CoNiW₂P₄ (cobalt nickel tungsten phosphide) (#164) / PBEsol / D(E) averaged from about 0.2 eV below to about 0.2 eV above EF 0.316 states/eV per atom / Voigt–Reuss–Hill shear modulus 132.0 GPa / VRH Young's modulus 332.4 GPa / elastic stiffness coefficient c11 361.3 GPa / elastic stiffness coefficient c12 154.6 GPa / elastic stiffness coefficient c13 154.3 GPa
CoPtCu2 (P4mm) / HISS / D(E) averaged from about 0.2 eV below to about 0.2 eV above EF 0.320 states/eV per atom / spin polarization around the Fermi energy -33.92 % / largest single-site spin moment (m_max) 2.369 Bohr magnetons
BaPdInGa (R3m) / HSE06 / D(E) averaged from about 0.2 eV below to about 0.2 eV above EF 0.623 states/eV per atom / average Fermi velocity 5.054 10⁵ m/s
intermetallic MnNiSn (#194) / PBEsol / D(E) averaged from about 0.2 eV below to about 0.2 eV above EF 0.712 states/eV per atom / spin polarization around the Fermi energy -31.61 % / largest single-site spin moment (m_max) 3.148 Bohr magnetons
ScHf4Rh5 (P4/mmm) / r²SCAN+D3(BJ) / D(E) averaged from about 0.2 eV below to about 0.2 eV above EF 0.813 states/eV per atom
intermetallic Ba₃CaMg (#63), (010) surface plane, film thickness 12.1 Å / HISS / D(E) averaged from about 0.2 eV below to about 0.2 eV above EF 1.186 states/eV per atom
V2WCr3 (Cmmm), (100) surface, 8.3 Å film / PBEsol / D(E) averaged from about 0.2 eV below to about 0.2 eV above EF 0.955 states/eV per atom
intermetallic NiCu₃ (#123) / HSE06 / D(E) averaged from about 0.2 eV below to about 0.2 eV above EF 0.337 states/eV per atom / average Fermi velocity 8.389 10⁵ m/s